pyrochlore Lu2Sn2O7 by r2SCAN+U -> bulk modulus 192 GPa
AlSF [P42/mmc] by DFT-r2SCAN -> low-frequency dielectric constant 12
FeGaB [Cmcm] by DFT-r2SCAN -> V/N 10 Å³ per atom
InAlCl4 [Pnna] by DFT-HSE06 -> calculated energy band gap 5.2 eV
Sc2TiN3 [P4/nmm] by DFT-r2SCAN -> shear modulus G 181 GPa, Young's modulus E 432 GPa
Ta5WAs2 [P4/mmm], spin polarisation off by DFT-r2SCAN -> V/N 17 Å³ per atom
PtGe2Te2I2Cl2 [P-3m1] by DFT-HSE06 -> calculated energy band gap 1.1 eV
VMo [Pm-3m] by DFT-r2SCAN -> net spin moment 0.0 μB/atom
Ta2O5 [Pmmn] by DFT-r2SCAN -> shear modulus G 62 GPa, Young's modulus E 168 GPa [measured: Ta2O5 (amorphous): Young's modulus = 140 GPa (film); Ta2O5 (phase not stated): shear modulus = 58 GPa (effective C44 of textured sputtered film, surface acoustic waves)]
Al2AsP [P3m1], (11-20) surface plane by DFT-r2SCAN -> VBM depth below vacuum 5.7 eV
BeGa4P4Se [Pmn21] by a search for surface states (r2SCAN) -> calculated energy range of the band gap covered by surface states 0.04 eV, calculated energy by which filled surface states extend into the bandgap 0.00 eV, calculated in-gap extent of unoccupied surface states below the bulk CBM 0.04 eV
Ni8Pt8B [I4/mmm] by DFT-r2SCAN -> bulk modulus 233 GPa
BeAu2O4 [P4/nmm] by DD-r2SCANH with spin-orbit coupling -> calculated energy band gap 3.2 eV
Lu3Hf2N4 [C2/m] by DFT-r2SCAN -> shear modulus G 128 GPa, Young's modulus E 311 GPa
K2ZnCoO4 [Pc] by DFT-r2SCAN -> largest local moment 2.95 Bohr magnetons, μ_0M_s 0.00 T, energetic preference for ferromagnetism over the lowest-lying alternative ordering -31 meV per magnetic atom
Ta11Se2S3 [P21/m] by r2SCAN+rVV10 -> density 13.48 g/cm^3, formation energy with respect to competing phases 98 meV atom⁻¹, cohesion energy 7.18 eV/atom, DOS at EF 0.49 per eV per atom
Mn3Fe2Ge2Si [Cmcm] by DFT-r2SCAN -> bulk modulus 118 GPa
BiMn7O12 [C2/m] by DFT-HSE06 -> calculated energy band gap 1.1 eV
Tl2Ca2Te3 [R-3m] by DFT-r2SCAN -> bulk modulus 24 GPa
Ca2Sn [Pnma] by r2SCANh -> net spin moment 0.0 μB/atom
Mn3ScN4 [Pm-3m] by DFT-r2SCAN -> shear modulus G 140 GPa, Young's modulus E 341 GPa
Zn4TiMo3O12 [Cm] by DFT-r2SCAN -> high-frequency dielectric constant ε∞ (r2SCAN) 5.80
Hg2(S2)(SO4) [C2] by r2SCAN+rVV10 -> ΔEf -0.8 eV/atom
NaLuF4 [P3] by DFT-r2SCAN -> V/N 12 Å³ per atom